[DFT-r2SCAN] orthorhombic BaRhGa2 in Pmmn: absorptive part of the interband relative permittivity at 0.5 eV = 49, absorptive part of the interband relative permittivity at 0.75 eV = 59, absorptive part of the interband relative permittivity at 1 eV = 29, absorptive part of the interband relative permittivity at 1.25 eV = 18, absorptive part of the interband relative permittivity at 1.5 eV = 12, absorptive part of the interband relative permittivity at 2 eV = 11
[DFT-r2SCAN] orthorhombic Sr2Ni2Ir in Immm: number of 3d electrons per nickel atom in filled states = 9.0, occupied Ni 3d band center relative to the Fermi level = -1.60 eV, number of 5d electrons per iridium atom in filled states = 8.5, occupied Ir 5d band center relative to the Fermi level = -2.46 eV